Calculated properties

TaRhCo4 in F-43m was studied in MACE-MPA-0 (machine-learned potential) (remark: without LO-TO splitting), where its highest zone-center phonon frequency equals 301 cm-1.
TlPtSbO6 in P312 was studied in MACE-MPA-0 (machine-learned potential) (remark: without LO-TO splitting), where its highest zone-center phonon frequency equals 577 cm-1.
COTe in R3m (uniaxial [11-20] strain of +1%) was studied in rVV10 (remark: doubtful: the differences between the cells may be largely numerical noise or rounding; without LO-TO splitting), where its highest zone-center phonon frequency equals 1875 cm-1.
Within SevenNet-l3i5 (machine-learned potential), LiRhSi2 in P4/nmm (remark: without LO-TO splitting) is found to have a highest zone-center phonon frequency of 393 cm-1.
AlB2-type HfB2 in P6/mmm (+1% uniaxial strain along [0001]) was studied in DFT-PBEsol (remark: without LO-TO splitting), where its highest zone-center phonon frequency equals 829 cm-1.
YAgCd in C2/m was studied in DFT-HSE06 (remark: doubtful: it relaxed to a cell whose proportions differ from the given one's by over 8%; without LO-TO splitting), where its highest zone-center phonon frequency equals 164 cm-1.
Ti2WHf3 in P4/mmm was studied in MACE-MPA-0 (machine-learned potential) (remark: without LO-TO splitting), where its highest zone-center phonon frequency equals 163 cm-1.
Ti4ZnSiC2 in P-6m2 was studied in PET-OMat-S (machine-learned potential) (remark: without LO-TO splitting), where its highest zone-center phonon frequency equals 633 cm-1.
Zr4RuNi in P4/mmm was studied in PET-OMat-S (machine-learned potential) (remark: without LO-TO splitting), where its highest zone-center phonon frequency equals 225 cm-1.
Within SevenNet-l3i5 (machine-learned potential), LuGa3C3 in Cc (remark: without LO-TO splitting) is found to have a highest zone-center phonon frequency of 687 cm-1.
Ba2TiBiSe6 in R-3 was studied in PET-OMat-S (machine-learned potential) (remark: without LO-TO splitting), where its highest zone-center phonon frequency equals 203 cm-1.
Within SevenNet-0 (machine-learned potential), SrIrRu in Imma (remark: without LO-TO splitting) is found to have a highest zone-center phonon frequency of 145 cm-1.
Within PET-OMat-S (machine-learned potential), Y3Au2Mg3 in P-62m (remark: without LO-TO splitting) is found to have a highest zone-center phonon frequency of 224 cm-1.
MoCoSi in F-43m was studied in DFT-HSE06 (remark: without LO-TO splitting), where its highest zone-center phonon frequency equals 328 cm-1.
Within SevenNet-l3i5 (machine-learned potential), Mn2IrCo2PdGa2 in P-4m2 (remark: without LO-TO splitting) is found to have a highest zone-center phonon frequency of 246 cm-1.
Sc2AgCu2 in I4/mmm was studied in PET-MAD-S 1.6 (machine-learned potential) (remark: without LO-TO splitting), where its highest zone-center phonon frequency equals 235 cm-1.
Within DFT-HSE06, LaPtPb2Si in I4mm (remark: without LO-TO splitting) is found to have a highest zone-center phonon frequency of 394 cm-1.
AgNi2AlTe4 in I-42m was studied in MACE-MPA-0 (machine-learned potential) (remark: without LO-TO splitting), where its highest zone-center phonon frequency equals 278 cm-1.
Cs2SnBrI3 in I4mm was studied in PET-OMat-S (machine-learned potential) (remark: without LO-TO splitting), where its highest zone-center phonon frequency equals 113 cm-1.
Within PET-OMat-S (machine-learned potential), Au6CdPb in Pmm2 (remark: doubtful: it relaxed to a cell whose proportions differ from the given one's by over 8%; without LO-TO splitting) is found to have a highest zone-center phonon frequency of 130 cm-1.
Fe3Pd4 in C2/m was studied in DFT-PBEsol (remark: without LO-TO splitting), where its highest zone-center phonon frequency equals 242 cm-1.
Within r²SCAN+D3(BJ), HgF in I4/mmm (pressure: 0.5 GPa) (remark: without LO-TO splitting) is found to have a highest zone-center phonon frequency of 336 cm-1.
Ru2NiPtSi2 in P4/mmm was studied in SevenNet-l3i5 (machine-learned potential) (remark: without LO-TO splitting), where its highest zone-center phonon frequency equals 332 cm-1.
Within PET-OMat-S (machine-learned potential), HfAl8 in I4/mmm (remark: without LO-TO splitting) is found to have a highest zone-center phonon frequency of 288 cm-1.